First-principles data

Formula	System	Method	Remark	Vertical level above valence band of amorphous Y2O3 (charge -2 to -1) [eV]	Relaxation energy after the vertical transition (charge -2 to -1) [eV]	Mass-weighted displacement ΔQ between the charge states (-1/-2) [amu^½ Å]
interstitial H near the a-Y₂O₃/a-SiO₂ interface	5.6 Å deep in a-Y₂O₃ from interface 2, 1 O + 1 Y bonded in charge state +1, 4 Y bonded in charge state -2	DFT-HSE06	one site in one model; one charge is only metastable; the glass itself may hold the carrier; its depth differs with its charge; this method missed its lab check; includes rebonding	3.23	2.16	7.7